First-principles data

evGW@r2SCAN gives CsK2BiF6 (R3) a theoretical E_gap of 8.8 eV.